DFT results

At the r2SCAN+D3(BJ)-ATM level, hexagonal NaBC (P6_3/mmc, #194) (-1.5% (0001) biaxial strain) (remark: doubtful) shows an ε(0) of 10.3. At the r2SCAN level, rhombohedral Cd2BiSbO6 (R-3, #148) (at the lattice parameters of Zn2BiSbO6) shows an ε(0) of 24.3. According to PBEsol, monoclinic beryllium zinc selenide (BeZn3Se4) (Pm, #6) (+1.6% (010) biaxial strain) has an ε(0) of 9.7. At the PBEsol level, rock salt MgSe (Fm-3m, #225) (+4.5% (110) biaxial strain) shows an ε(0) of 28.0.